{"formula": "rhombohedral Fe4Ni intermetallic", "sg": "R-3m, #166", "case": "(10-11) surface, film 8.4 angstroms in thickness", "xc": "SOGGA", "work function [eV]": 4.4}
{"formula": "Ti2ZnAl3 intermetallic", "case": "thin film exposing the (100) face, film thickness ~8 Å, plane indexed on the ordered lattice", "xc": "HSE", "work function [eV]": 4.2}
{"formula": "gold bismuth arsenide AuBi2As", "case": "thin film exposing the (11-20) face, around 10 Å in thickness, indices relative to the ordered structure's axes, outermost Au exchanged for Cu", "xc": "HSE", "work function [eV]": 4.3}
{"formula": "orthorhombic titanium ruthenium cobalt silicide Ti2RuCoSi2", "sg": "Pmn2_1, #31", "case": "(100) surface, film 5.7 angstroms in thickness", "xc": "HSEsol", "work function [eV]": 4.7}
{"formula": "hexagonal yttrium ruthenium indium germanide Y3RuIn3Ge2", "sg": "P-62m, #189", "case": "(10-10) surface, film 12.5 angstroms in thickness", "xc": "r²SCAN", "work function [eV]": 3.2}
{"formula": "orthorhombic ordered Ta0.5Nb0.5Mo", "sg": "Cmm2, #35", "case": "(010) surface, film 6.9 angstroms in thickness", "xc": "rev-vdW-DF2", "work function [eV]": 4.9}
{"formula": "tetragonal TaCu intermetallic", "sg": "P4/nmm, #129", "case": "(100) surface, film 11.1 angstroms in thickness", "xc": "HSE03", "work function [eV]": 4.2}
{"formula": "In2Sn5", "sg": "Immm", "case": "(100) surface, 8.4 Å film", "xc": "HSE", "work function [eV]": 4.0}
{"formula": "Pt2Al intermetallic", "case": "thin film exposing the (100) face, roughly 11 Å in thickness, outermost Pt sites occupied by Ir", "xc": "HISS", "work function [eV]": 4.7}
{"formula": "monoclinic Zr2CoNi intermetallic", "sg": "P2_1/m, #11", "case": "(010) surface, film 4.0 angstroms in thickness", "xc": "LDA", "work function [eV]": 4.2}
{"formula": "orthorhombic Sc3CoAg2 intermetallic", "sg": "Cmmm, #65", "case": "(010) surface, film 13.7 angstroms in thickness", "xc": "r²SCAN", "work function [eV]": 3.4}
{"formula": "Ti2Al intermetallic", "case": "thin film exposing the (010) face, film thickness ~9 Å", "xc": "HISS", "work function [eV]": 4.5}